Within HSE, LiSmTe2 [R-3m] is found to have a largest single-site spin moment (m_max) of 5.021 μB.